Computed values

G0W0@r2SCAN (with r2SCAN's spin-orbit coupling added) predicts that SnHfS3 in Cmc2_1 has a theoretical lowest direct G₀W₀ quasiparticle gap including SOC of 2.10 eV and a theoretical Eg,dir − Eg (G0W0+SOC) of 0.08 eV.
r2SCAN meta-GGA predicts that the (001) face of InCd2NaS4 in I-42m has a γ_surf of 0.6 J/m².
r2SCAN+U gives the (100) surface of NaFe2Rh3O8 in P4332 (remark: may be polar) a γ_surf of 1.5 J/m².
r2SCAN meta-GGA predicts that the (142) surface of AlGe2As in Pmn21 (remark: may be polar) has a γ_surf of 1.0 J/m².
r2SCAN+rVV10 predicts that TaAuO4 in C2/c has a ρ_calc of 9.50 g cm⁻³, a formation energy with respect to competing phases of 65 meV per atom and a cohesive energy Ec of 5.76 eV atom⁻¹.
r2SCAN meta-GGA gives GaB4N5 in I-4m2 a formation energy from the elements of -1.0 eV atom⁻¹.
r2SCAN with independent particles and HSE06's gap, where absorption reaches 1 per μm gives YSiS3 in R-3 (remark: by direct transitions alone, 0.07 eV above the indirect gap) an E(α = 1 μm⁻¹) of 2.34 eV.
r2SCANh predicts that ordered TlAgHg0.5Zn1.5As2Se6 in C2 has a theoretical min. direct gap of 1.99 eV, a ρ_calc of 5.92 g cm⁻³ and a formation energy with respect to competing phases of -4 meV per atom.